{"compound": "diamond(100)-(2×1), with one H on each dimer atom", "system": "etch step (*C)2(*CH)CH + NF2(g) → (*C)2(*CH)C• + NHF2(g) (NF2• taking H), lateral cell size: 1.01 nm²", "method": "r2SCAN+rVV10", "remark": "charges from the smooth valence density", "Bader charge of the reacting C atom at the transition state [e]": -0.14, "Bader charge of the reacting H atom at the transition state [e]": 0.39, "Bader charge of the reacting N atom at the transition state [e]": 0.24}